DFT results

When a gallium-on-silicon substitution (Ga_{Si}) (next to 4 C) in Si4C3Ge (Pm) (1/16 substitution) is calculated with PBEsol, the lattice constant a is 5.461 Å, the lattice constant b is 3.181 Å, the lattice constant c is 5.783 Å, the mean distance from the doped site to its 4 nearest neighbours is 2.108 Å and the change in volume per atom is 0.888 %.
We ran PBE on a phosphorus-on-tin substitution (P_{Sn}) in Sn3SiC4 (P-43m) (1/12 substitution) and found that its lattice constant a is 4.852 Å, its mean distance from the doped site to its 4 nearest neighbours is 1.868 Å and its change in volume per atom is -2.987 %.
We ran PBE+D3(BJ) on NbW2S6 (Cm) and found that its lattice constant a is 11.95 Å, its lattice constant b is 3.210 Å, its lattice constant c is 9.486 Å, its density is 6.852 g/cm³, its mean distance to the nearest neighbour is 2.411 Å and its β of the conventional cell is 119.6 °.
When LiFeF3 (P213) is calculated with PBEsol, the lattice constant a is 5.985 Å.
We ran PBE on V substituting for Ti (site 1 of 2) in BaSr2Ti3O9 (P-3m1) (1 in 9) and found that its lattice constant a is 5.598 Å, its lattice constant c is 6.851 Å, its mean distance from the doped site to its 6 nearest neighbours is 1.941 Å and its change in volume per atom is -0.552 %.
When CdMnSeTe (R3m) is calculated with PBEsol (remark: not the ground state), the lattice constant a is 4.355 Å, the lattice constant c is 21.07 Å, the density is 5.383 g/cm³, the mean distance to the nearest neighbour is 2.618 Å and the shortest distance between two atoms is 2.579 Å.
We ran PBEsol on a sulfur-on-nitrogen substitution (S_{N}) (site 1 of 6) in ScTiN2 (P3m1) (5.56% S substitution) and found that its lattice constant a is 3.091 Å, its lattice constant c is 15.16 Å, its mean distance from the doped site to its 6 nearest neighbours is 2.385 Å and its change in volume per atom is 3.082 %.
When CuAu-type InGaP2 is calculated with PBE, the lattice constant a is 4.037 Å and the lattice constant c is 5.760 Å.